Formula & Space group & System & Functional & Remark & Result & experiment \\
\hline
hexagonal TaNb$_{2}$V$_{3}$N$_{6}$ & P$\bar{6}$m2 & - & DFT-PBE & - & formation enthalpy -1.1 eV per atom & - \\
L11 NiCu & R-3m & (11-20) surface, 7.4 Å film & PET-OMat-S (machine-learned potential) & - & specific surface energy 2.1 J m⁻² & - \\
trigonal CuAl$_{2}$ & P$\bar{3}$m1 & - & PBE+D3(BJ) & - & near-Fermi-level density of states (DOS, window half-width ≈ 0.4 eV) 0.252 states/eV per atom & - \\
InGa$_{2}$Sb$_{3}$Te$_{9}$ & - & ultrathin sheet & DFT (LDA) & doubtful: the cell and its end members may not have kept one structure & mixing energy relative to isostructural InSbTe$_{3}$ and GaSbTe$_{3}$ sheets 0.620 meV per atom & - \\
Sc4YN5 & C2/m & (100) surface, 18.8 Å film & DFT (r2SCAN) & - & specific surface energy 3.1 J m⁻² & - \\
GeO2 & P43212 & (001) surface, 7.3 Å film & SevenNet-l3i5 (machine-learned potential) & - & specific surface energy 1.4 J m⁻² & - \\
2H-TaS$_{2}$ & P6$_{3}$/mmc & ultrathin sheet, 2 layers & optB86b-vdW & - & near-Fermi-level density of states (DOS, window half-width ≈ 0.2 eV) 0.747 states/eV per atom & - \\
SrFe2As2 & I4/mmm & neutral Sr vacancy, 25-atom cell, from the pure elements & PET-OMat-S (machine-learned potential) & - & formation energy E$_{f}$ 2.5 eV & - \\
monoclinic Na$_{8}$Tl$_{2}$Cl$_{7}$FBr$_{2}$ & Pm & - & DFT (LDA) & doubtful: it includes the strain energy of another functional's geometry & E$_{mix}$ (ref. Na$_{4}$TlCl$_{4}$Br and Na$_{4}$TlF$_{4}$Br, both R$\bar{3}$m) 8.642 meV per atom & - \\
orthorhombic Pd$_{3}$Pt$_{3}$Ga$_{2}$ & Fmmm & - & vdW-DF-C09 & doubtful & near-Fermi-level density of states (DOS, window half-width ≈ 0.4 eV) 0.726 states/eV per atom & - \\
monoclinic Ga$_{6}$AsSb$_{5}$ & Cm & Al$_{Ga}$ (site 6 of 6), 1 in 18 & DFT (r2SCAN) & - & substitution energy -0.1 eV & - \\
orthorhombic ordered Ta$_{0.5}$Nb$_{0.5}$P & Imm2 & (100) face, 9.9 Å film & DFT-PBE & doubtful: it includes the strain energy of another functional's geometry & specific surface energy 2.7 J m⁻² & - \\
TiS & - & (11-20) film, about 11 Å thick, with Te for the outermost S & DFT (LDA) & - & magnetization M 0.1 μB per atom & - \\
alpha-quartz SiO$_{2}$ & - & (0001) face, 14.7 Å film & Vashishta (force field) & - & specific surface energy 0.3 J m⁻² & SiO2 (quartz, P3121): mean surface energy = 0.78 J/m² (powder) \\
tetragonal TiRhCoAl & P4mm & (110) face, 4.2 Å film & DFT-PBE & - & calculated energy gap 0.0 eV & - \\
Y$_{2}$C$_{2}$IBr & - & ultrathin sheet & DFT-PBE & doubtful & electron work function 4.6 eV & - \\